crystal	symmetry	theory	result
Ba4PN	P2/m	r²SCAN+rVV10	mass density 3.91 g/cm³
KAgCdSe2	Cmme	r²SCAN+rVV10	average net Bader charge per K atom 0.84 e; average net Bader charge per Ag atom 0.16 e; average net Bader charge per Cd atom 0.74 e; average net Bader charge per Se atom -0.87 e
LaRhCuGa2	P4/nmm	DFT-r2SCAN	unscreened Drude plasma frequency ħω_p 4.26 eV; minimum unscreened plasma energy over polarizations 3.83 eV; lowest plasmon energy ħω_pl 13.20 eV; localized surface plasmon resonance quality factor −ε_1/ε_2 at 633 nm 0.39; solar energy absorption of an opaque layer 37 %; luminous transmittance T_lum for a 10 nm thin film 27 %
monoclinic Fe3PdAl4	P2/m	DFT-r2SCAN	second-order elastic constant C11 247 GPa; second-order elastic constant C12 111 GPa; second-order elastic constant C13 43.5 GPa; second-order elastic constant C22 169 GPa; second-order elastic constant C23 107 GPa; second-order elastic constant C33 260 GPa
Ba2EuTaO6	R-3	DFT-r2SCAN	energy above hull (E_hull) 0.0 meV atom⁻¹; atomisation energy per atom 6.39 eV/atom; mass density 7.56 g/cm³; SOC-corrected formation energy -3.274 eV/atom
orthorhombic CsCuSc2S4	Cmcm	DFT-r2SCAN	EFG tensor eigenvalue V_zz for Cs 6.35 ×10²¹ V/m²; EFG asymmetry (Cs) 0.99; modulus of the cesium nuclear quadrupole coupling e²Qq/h 0.526 MHz; highest nuclear quadrupole resonance frequency of cesium 0.101 MHz; EFG tensor eigenvalue V_zz for Cu -3.19 ×10²¹ V/m²; EFG asymmetry (Cu) 0.47
cubic Hf2MoIr	Fm-3m	DFT-r2SCAN	d ln μ/d ln V of the magnetic moment μ 8.52; K 201 GPa
cubic YPt4Zn	F-43m	DFT-r2SCAN	EFG tensor eigenvalue V_zz for Y 0.00 ×10²¹ V/m²; EFG tensor eigenvalue V_zz for Zn 0.00 ×10²¹ V/m²